{"compound": "an extra Zr atom in amorphous Si3N4", "system": "charge +1, mean over cells' lowest sites", "method": "DFT (r2SCAN)", "remark": "a learned potential made the glass; the guest binds to a flaw of the glass in some cells; an electronic state is unsure", "Bader charge of Zr [e]": 1.91, "total magnetic moment [Bohr magnetons]": 1}
{"compound": "the gas-phase ligand exchange Si(CH2CH3)(CH3)3 + Zn(C2H5)2 → Si(CH2CH3)2(CH3)2 + Zn(C2H5)(CH3)", "method": "PW6B95-D3(BJ)//ωB97X-D3(BJ)", "remark": "not checked against measurements", "activation enthalpy at 298 K relative to the separated reactants on the singlet surface [kJ mol⁻¹]": 194.9}
{"compound": "CH2OH on Rh(111) with 1.9 preadsorbed MeCp ligands per nm²", "system": "1.57 nm² surface supercell", "method": "rev-vdW-DF2", "remark": "this method missed its lab check on clean surfaces; the clean surface's cell may differ in width", "shift in adsorption energy vs. the clean surface (positive if weaker) [eV]": 0.13}
{"compound": "ZrN", "space_group": "Fm-3m, no. 225", "system": "unsupported (110) film with a thickness of 1.78 nm, made, thickness of 11 atomic planes", "method": "PBEsol on rescaled r²SCAN geometries", "remark": "this method missed its lab check on elements' work functions", "WF [eV]": 3.31}
{"compound": "α-Ga2O3 (R-3c) containing 1.3×10²¹ cm⁻³ substitutional Nb on Ga sites (3.12% site fraction)", "system": "regularly spaced neutral dopants, constrained to the pristine r2SCAN cell, no SO coupling", "method": "HSE06 on r²SCAN geometries", "remark": "not checked against measurements", "average position of the lowest minority-spin Nb d state in the conduction band above E_VBM [eV]": 7.06, "minimum energy of the lowest spin-minority Nb d level in the CB, measured from the valence band maximum [eV]": 6.90, "maximum energy of the lowest minority-spin Nb d-like conduction-band resonance above E_VBM [eV]": 7.19, "occupancy of the lowest Nb d level in the conduction band, minority spin [%]": 0.0, "Nb-projected weight of the lowest spin-minority Nb d state in the conduction band [%]": 64}
{"compound": "β-Ga2O3", "space_group": "C2/m", "system": "C on O's site next to interstitial Ga, charge +3, at a 3-fold site of O, C1 symmetry, local vibrational mode: the only one found about its light atoms", "method": "RPBE at r²SCAN's lattice", "remark": "its lab check passed, but had no case like this", "harmonic vibrational frequency [1/cm]": 874}
{"compound": "elementary step BH2OC(CH3)(CHC(CH3)(O))(ads) → acac(ads) + BH2(ads) on the Mo(111) surface", "system": "acac: acetylacetonate", "method": "harmonic transition-state theory on rev-vdW-DF2", "remark": "this method missed its lab check on barriers; a lower, chelated state may have been missed", "log10(k_f/s⁻¹) at 200 °C": 9.8, "log10(k_f/s⁻¹) at 300 °C": 10.3, "log10(k_f/s⁻¹) at 400 °C": 10.7}
{"compound": "a-In2O3", "system": "O atom (neighbours In at 2.15 Å (which has 6 O), In at 2.20 Å (5 O), In at 2.25 Å (6 O), In at 2.28 Å (6 O)), defect-free quenched configuration #6, spectral broadening 1 eV, measured ZnO peak used as the energy calibration standard", "method": "r²SCAN with half a core hole", "remark": "such values missed their lab check; a learned potential made the glass", "O K-edge onset energy (σ = 0.25 Mb) [eV]": 531.38, "centroid energy of the O K-edge absorption spectrum between 528 and 548 eV [eV]": 538.22, "location of the 1st of 4 maxima in the O K-edge absorption cross-section [eV]": 533.8, "E_peak (O K-edge XAS, 2nd of 4 peaks) [eV]": 536.3, "energy of the 3rd of 4 absorption maxima at the oxygen K edge [eV]": 540.0, "photon energy of the 4th of 4 absorption maxima at the oxygen K edge [eV]": 543.4}
{"compound": "wurtzite AlN", "space_group": "P63mc", "system": "B on Al's site next to Si on Al's site, charge 0, spin 1/2, about C1 symmetry, nucleus: Al with 4 N at 1.88 to 1.94 Å and 1 B at 2.46 Å, 2.46 Å from the atom with the most spin", "method": "hybrid DFT (HSE06)", "remark": "the isotropic part lacks core polarization", "isotropic hyperfine parameter a for ²⁷Al [MHz]": -10.8, "²⁷Al anisotropic hyperfine constant b (A∥ = a + 2b) [MHz]": 6.35}
{"compound": "nitrogen vacancy near the HfO2/GaN(0001) interface", "system": "at a depth of 1.5 Å in GaN, measured from interface 1 between its Ga face (0001) and HfO2", "method": "hybrid DFT (HSE06)", "remark": "one site in one model; shallow levels aren't counted; the defect moves or rebonds away from this site; includes a wider rearrangement of the stack", "q(E_F = E_VBM), GaN [e]": 3, "equilibrium charge state with E_F at the conduction band edge of GaN [e]": 1}
{"compound": "OH-terminated anatase TiO2(001) with 4.7 terminal OH groups per nm²", "system": "reaction O-H* + TiCp(NMe2)3 → O-Ti(NMe2)3* + CpH (first ligand exchange), surface cell area 1.28 nm²", "method": "r²SCAN+rVV10", "TS distance between the H and C atoms that become bonded [Å]": 1.32, "TS distance between the Ti and O atoms that become bonded [Å]": 2.40, "TS bond length of the O–H bond that is cleaved [Å]": 1.29, "length of the shortest of 5 scissile Ti–C bonds in the TS geometry [Å]": 2.41, "length of the longest of 5 scissile Ti–C bonds in the TS geometry [Å]": 3.79, "lower limit of the transition-state imaginary frequency [1/cm]": 789}
{"compound": "amorphous 1:2:1 indium-gallium-zinc oxide", "system": "O atom (bonded to 1 In, 1 Ga and 1 Zn; to 1 In, 1 Ga and 2 Zn without the defect; 3.19 Å from the defect) at an O vacancy (charge +2; the missing O was bonded to 2 Ga and 1 Zn; nearest metals Ga at 1.9 Å, Zn at 2.3 Å, Ga at 2.6 Å, Zn at 3.2 Å and Zn at 3.2 Å)", "method": "LAK on r²SCAN geometries", "remark": "such values missed their lab check; a learned potential made the glass", "nuclear quadrupole coupling constant C_Q of ¹⁷O [MHz]": 3.10}
{"compound": "SrTiO3 (amorphous)", "system": "reaction Ti-O + NH3 → Ti-NH2 + H-O of one molecule with one Ti-O bond, at one 1.78 Å bond picked as typical, with the attacked Ti bonded to 4 O, and the leaving O to 1 Ti and 3 Sr at angles of 99°, 108° and 133° to the bond, with the molecule beside it, before it reacts", "method": "r²SCAN+rVV10", "remark": "a learned potential made the glass; other bonds change too", "partial charge of the attacked titanium from Bader analysis [e]": 2.15, "Bader charge q(O) of the leaving atom [e]": -1.27, "partial charge (Bader) on the molecule's N [e]": -1.45, "atoms-in-molecules (AIM) net charge of the transferred hydrogen [e]": 0.48}
{"compound": "HfSiO4", "space_group": "I41/amd, no. 141", "system": "substitutional Ni impurity at the Hf site (NiHf), charge 0, spin 1, about C1 symmetry, nucleus: O with 1 Si at 1.63 Å, 1 Hf at 2.06 Å and 1 Ni at 2.14 Å, 2.14 Å from the atom with the most spin", "method": "DD-PBE0 on HSE06 geometries", "remark": "the sign means little, as η is near 1", "¹⁷O C_Q [MHz]": 3.34}
{"compound": "gaseous NbF4(OtBu)", "system": "name: (tert-butoxo)tetrafluoroniobium", "method": "ωB97X-D3(BJ)", "zero-point vibrational energy (ZPVE) [eV]": 3.693}
{"compound": "wurtzite GaN", "system": "defect pair of the Be interstitial and a substitutional Fe impurity at the Ga site (Be_i–Fe_Ga), charge +1, Cs symmetry, local vibrational mode: the 2nd highest of 7", "method": "DFT (r2SCAN)", "remark": "may lie within the host's longitudinal optical band", "kinetic energy distribution (KED) fraction for the Be atom in the defect": 0.29, "mode kinetic energy fraction on N at 1.64 Å from the defect Be atom (higher value of 2 such neighbors)": 0.25, "KE(N)/KE(mode) for N at 1.64 Å from defect Be (lower ratio of 2 such atoms)": 0.24, "vibration angle of the defect's Be atom with respect to the c-axis [degrees]": 85}
{"compound": "Si dangling bond back-bonded to three Si atoms, plus added SH, near the Si2N2O/Si(001) interface", "system": "at a depth of 1.0 Å in the Si from interface 2", "method": "DFT (r2SCAN)", "remark": "one site in one model; the site was built around H, so may be tight; a lower structure may be missing; its depth differs with its charge; not checked against measurements", "passivation reaction energy (negative if exothermic) exchanging atoms with orthorhombic S8 and H2 molecules (Fermi level at mid-gap of Si) [eV]": -0.22, "passivation energy with H2S, releasing 1/2 H2 (negative if exothermic, Fermi level at Si midgap) [eV]": 0.06}
{"compound": "bare Cu(111)", "system": "N atom (bonded to 2 C and Ge; N-C 1.47 to 1.48 Å, N-Ge 1.89 Å) of intact adsorbed Ge(NMe2)4, coverage 1.14 per nm²", "method": "r²SCAN on r²SCAN+rVV10 geometries", "remark": "the hole is probably overscreened in this small cell", "Bader atomic charge q(N) in the core-hole final state, hole charge counted [e]": -1.17, "adsorbate's uptake of Bader electrons in response to core ionisation (overstates the charge transfer)": 0.44}
{"compound": "amorphous organosilicate dielectric (SiCOH) containing one -CH3 group per silicon atom (simulated as Si22C22O33H66)", "system": "reaction Si-O + CH3OH → Si-OCH3 + H-O of one molecule with one Si-O bond, single site chosen for a low-energy transition state: bond length 1.63 Å, Si under attack with 3 O and 1 C neighbors, departing O with 2 Si neighbors and a bond angle of 132°", "method": "r²SCAN on r²SCAN+rVV10 geometries", "remark": "barely checked against measurements; the glass is a bond-switching model; probably about 0.2 eV too low, to judge by coupled cluster on molecules; the highest of 2 saddles", "transition state energy E_TS (referenced to the free gas and pristine glass) [eV]": 1.29, "E_TS − E(lowest state of the molecule beside the bond) [eV]": 1.53}
{"compound": "bare (0001)-oriented β-Si3N4 surface", "system": "surface Si atom (bonded to 3 N, and to N of the adsorbate; 0.2 Å below the adsorbate-free surface's top heavy atom; one of 2 alike) beside reacted SiH(NMe2)3 (split into C6H18N3Si (on N and Si) and H (on N)), surface coverage 0.67 nm⁻²", "method": "r²SCAN on r²SCAN+rVV10 geometries", "remark": "the surface is metastable, as it has a lower form; other products may be lower", "Si Bader charge (ground state) [e]": 3.05, "Bader atomic charge q(Si) in the core-hole final state, hole charge counted [e]": 2.92, "difference between the highest and lowest initial-state Si 2p3/2 shifts of like atoms [eV]": 0.10}
{"compound": "reaction Ti(C6H6)2* → Ti(C6H6)* + C6H6* on Si-terminated C54-TiSi2(111) precovered with 1.7 C6H6 per nm²", "system": "1.82 nm² surface supercell", "method": "harmonic transition-state theory on rev-vdW-DF2", "remark": "this method missed its lab check on clean surfaces' barriers; the path may rise further; only an estimate, as no saddle converged; may be too fast, as any rise to the separated fragments isn't counted", "log10(k_f/s⁻¹) at 200 °C": 4.0, "log10(k_f/s⁻¹) at 300 °C": 5.7, "log10(k_f/s⁻¹) at 400 °C": 6.9}
{"compound": "amorphous In-Ga-Zn oxide (In:Ga:Zn = 1:1:2)", "system": "O atom (neighbours Zn at 1.91 Å (which has 4 O), Zn at 1.96 Å (5 O), Zn at 2.03 Å (4 O), Zn at 2.05 Å (4 O); 2.58 Å from the defect) at interstitial H (charge -1; as H on metal; nearest metals Zn at 1.8 Å, Zn at 1.8 Å, Zn at 2.5 Å, Zn at 2.7 Å and In at 3.0 Å)", "method": "HSE06 on r²SCAN geometries", "remark": "such values missed their lab check; a learned potential made the glass; usually not the lowest form at this charge; the sign means little, as η is near 1", "nuclear quadrupole coupling constant C_Q of ¹⁷O [MHz]": 1.90, "electric-field-gradient (EFG) asymmetry η": 0.93}
{"compound": "ordered Hf0.5Zr0.5O2", "space_group": "Cmmm, no. 65", "system": "substitutional Sr impurity at the Zr site (SrZr)", "method": "DD-RSH-CAM", "(+/2+) CTL above the VBM [eV]": 0.49, "(+/2+) CTL below the CBM [eV]": 6.04, "(-/+) CTL above the VBM [eV]": 1.37, "(-/+) CTL below the CBM [eV]": 5.15, "(2-/-) CTL above the VBM [eV]": 1.63, "(2-/-) CTL below the CBM [eV]": 4.89}
{"compound": "Cu on In's site near the interface of amorphous HfO2 on amorphous In3GaZn2O8", "system": "0.6 Å into the amorphous In3GaZn2O8 from interface 2, at a site bonded to 6 O", "method": "HISS", "remark": "one site in one model; includes a wider rearrangement of the stack; involves a charge at which the stack's own anions bond to each other; a broken-symmetry spin state", "(+2/+1) charge transition level above the a-In3GaZn2O8 VBM [eV]": 1.51}
{"compound": "4H-SiC", "system": "defect pair of a substitutional vanadium impurity at the Si site and a Si antisite on the C site, 4H polytype, charge +3, on the C site with 4 Si at 1.88 to 1.90 Å, atom: V with 5 C at 2.08 to 2.69 Å and 6 Si at 2.20 to 2.59 Å, part of the defect", "method": "HSE06 ΔSCF on r²SCAN geometries", "remark": "such values missed their lab check, which had only other elements", "V 2p core-level binding-energy shift relative to vanadium (V) on the Si site at charge +1 [eV]": -1.02}
{"compound": "diamond cubic Si", "system": "defect pair of the Ni interstitial and a substitutional In atom (Ni_i–In_Si), charge 0, spin 1/2, about Cs symmetry, nucleus: Si with 4 Si at 2.36 Å, 5.89 Å from the atom with the most spin, mean of 2 alike", "method": "r²SCAN on HSE06 geometries", "remark": "the isotropic part lacks core polarization", "isotropic part of the ²⁹Si hyperfine tensor [MHz]": -17.6, "axial component b of the ²⁹Si hyperfine tensor (A∥ = a + 2b) [MHz]": -2.97}
{"compound": "bixbyite Y2O3", "system": "Mn dopant on an Y site, Y site type: 6 × O at mean 2.28 Å, spin polarization 4 μB at q = 0 and 5 μB at q = -1", "method": "DFT (r2SCAN)", "configuration coordinate displacement ΔQ for the 0/-1 transition [amu^½ Å]": 2.93, "ΔR_max between charge states 0 and -1 [Å]": 0.28}
{"compound": "breaking of the Si-N bond of the SiN_x model cluster Si(NHSiH3)2(OH)-NHSiH3 by the H3PO4/H3O⁺ pair in water", "system": "1 M pre-complexed etchant, +3 explicit H2O, associative route", "method": "LC-ωPBE-D3(BJ)/SMD//B3LYP-D4", "remark": "this method missed its lab check", "ΔG_RC relative to isolated reactants (T = 25 °C) [kJ mol⁻¹]": 14.1, "free energy of the Si–O bond-forming transition state TS1 relative to the isolated reactants at 25 °C [kJ mol⁻¹]": 39.2, "free energy of intermediate 1 (adduct) at 25 °C with respect to the separated reactants [kJ mol⁻¹]": 14.8, "free energy of intermediate 2 (an adduct) with respect to the isolated reactants at 25 °C [kJ mol⁻¹]": -7.4, "ΔG of TS2 vs. separated reactants (H transfer, 25 °C) [kJ mol⁻¹]": 0.8, "free energy of adduct intermediate IM3 with respect to the isolated reactants at 25 °C [kJ mol⁻¹]": -8.3}
{"compound": "interstitial H close to the interface of HfO2 on the Ga-terminated (001) surface of GaAs", "system": "4.4 Å into the amorphous HfO2 from interface 2, the lower cation-terminated (001) face of GaAs against HfO2, bonded to 1 O at charge +1, bonded to 2 Hf at charge -1, Fermi level at the VBM of GaAs, against H2 molecules", "method": "hybrid DFT (HSE06)", "remark": "one site in one model; includes a wider rearrangement of the stack; not checked against measurements", "ΔE_f, charge state +1 [eV]": -1.96}
{"compound": "amorphous InGaZnO4 with 6.9 OH per nm²", "system": "band of the W-F stretch of F bonded to W (mixed with the bend of OH bonded to two Zn; the lower in wavenumber of 2 such; 2 modes per cell) at the reacting site after the step O-H* + WF6 → O-WF5* + HF, 1.2 nm² cell", "method": "r²SCAN+rVV10", "remark": "such values missed their lab check in r2SCAN+rVV10; one small patch, and a learned potential made the glass; the product may have lower forms", "lowest harmonic frequency in the band [1/cm]": 609, "harmonic wavenumber of the highest mode in the band [1/cm]": 636}
{"compound": "polar orthorhombic (Pca21) Hf0.5Zr0.5O2 with Ba on 6.25% of the cation sites and Nb on 12.5% of the cation sites", "system": "stress-free, one quasi-random Hf13Zr13Nb4Ba2O64 cell, uniform polarization reversal through the tetragonal structure", "method": "DFT (PBEsol)", "remark": "the same calculation in r2SCAN+rVV10 missed its lab check; real films switch at far lower fields", "E_c (intrinsic, max. path slope, forward) [MV/cm]": 10.6, "backward intrinsic coercive field (maximum-slope estimate from the switching path) [MV/cm]": 12.3}
{"compound": "hydroxylated ZrO2(-111) (monoclinic) bearing 2.3 terminal OH/nm², 2.3 bridging OH/nm² and 2.3 H2O/nm²", "system": "etch step *Zr + *OH + HF(g) + NH3(g) → *Zr-F + H2O(g) + NH3(g) (HF turning OH into H2O, with NH3 as the proton's relay), 1.33 nm² supercell", "method": "HSE06-D3(BJ)//r²SCAN+rVV10", "theoretical energy gap E_g of the thin slab with its surface states prior to the reaction [eV]": 5.58, "vacuum-aligned HOMO level of the starting slab [eV]": -7.37, "E_LUMO − E_vac of the slab before reaction [eV]": -1.79, "theoretical band gap E_g of the thin slab after reaction (surface states included, any gas-phase product removed) [eV]": 5.55, "vacuum-aligned highest occupied level of the product slab, free of gaseous products [eV]": -7.33, "E_LUMO of the reacted slab (E_vac = 0, any gas product removed) [eV]": -1.78}